| Crystal | Space group | System | Method | Remark | Frequency of the lowest Γ-point optical mode (negative values denote imaginary frequencies) [1/cm] |
|---|---|---|---|---|---|
| tetragonal CoRhCaP2 | I-4m2, No. 119 | - | PET-OMat-S (machine-learned potential) | - | 135.4 |
| tetragonal CdMnSc2C | P4/mmm, No. 123 | - | LDA | not the ground state; doubtful | 93.61 |
| tetragonal RuMoV6 | P4/mmm, No. 123 | - | SevenNet-0 (machine-learned potential) | - | 81.44 |
| Fe14AlSi | Cmmm | - | PBEsol | - | 99.44 |
| tetragonal Sn2Pt5 | P4/mmm, No. 123 | - | SG4 | - | 71.58 |
| tetragonal RhLiSi2 | P4/nmm, No. 129 | - | PBEsol | - | 100.0 |
| tetragonal PbBeN2 | I-42d, No. 122 | - | PBEsol | - | 115.3 |
| tetragonal Al5CoTaTi3 | P4mm, No. 99 | - | EAM (force field) | doubtful: it relaxed to a cell whose proportions differ from the given one's by over 8% | 32.50 |
| tetragonal Ni2PtMn | P4/mmm, No. 123 | - | PBEsol | - | 161.7 |
| monoclinic Al9Cr2 | P21/c, No. 14 | - | SevenNet-0 (machine-learned potential) | - | -52.78 |
| Ta5Sb | P-62m | - | PBEsol | - | 40.40 |
| Ta7CrAu4 | I4mm | - | PET-OMat-S (machine-learned potential) | - | 49.85 |
| rhombohedral RuTiCN | R3m, No. 160 | - | SevenNet-0 (machine-learned potential) | - | 40.18 |
| tetragonal Al4NiGd2Si2 | I4/mmm, No. 139 | - | MACE-MPA-0 (machine-learned potential) | - | 79.12 |
| tetragonal Pb4SSeTe2 | P4/mmm, No. 123 | - | SevenNet-l3i5 (machine-learned potential) | - | -87.73 |
| Zr6RuCd2 | P-62m | - | HSE06 | - | 62.53 |
| SrHOI | P63mc | - | SevenNet-0 (machine-learned potential) | - | 28.01 |
| orthorhombic CuZn2Au9 | Cmmm, No. 65 | - | PBEsol | - | 53.86 |
| orthorhombic FeWMn6 | Amm2, No. 38 | - | PET-OMat-S (machine-learned potential) | - | 97.65 |
| AuBe5-type Ni5U | - | - | MACE-MPA-0 (machine-learned potential) | - | 57.33 |
| orthorhombic MoTa2As6 | C222, No. 21 | - | PET-OMAD-S (machine-learned potential) | doubtful: it relaxed to a cell whose proportions differ from the given one's by over 8% | 43.84 |
| L10 NiFe | P4/mmm | - | MEAM (force field) | - | 158.0 |
| C8H4N2S2 | P21/c | at 4 GPa | rVV10 | - | 50.27 |
| orthorhombic HfAl2PbO6 | Amm2, No. 38 | - | SevenNet-l3i5 (machine-learned potential) | - | 72.07 |
| C10H10Fe | P21/c | at 3 GPa | rVV10 | - | 65.74 |
| tetragonal InCd2LiTe4 | I-42m, No. 121 | - | r²SCAN | - | 41.47 |
| triclinic C7H8O2Te | P-1, No. 2 | at a pressure of 2 GPa | rVV10 | - | 38.91 |
| hexagonal Co6MoTi | P-6m2, No. 187 | - | MACE-MPA-0 (machine-learned potential) | - | 116.8 |
| hexagonal NaKRbSb | P-6m2, No. 187 | - | PET-MAD-S 1.6+D3(BJ) (machine-learned potential) | - | 39.10 |
| C10ZnMn2O10 | P-1 | - | rVV10 | - | 50.65 |
| HgCu3S3Te | P3m1 | - | MACE-MPA-0 (machine-learned potential) | - | 27.92 |
| tetragonal VCo2Si2 | I4/mmm, No. 139 | - | PBEsol | - | 133.1 |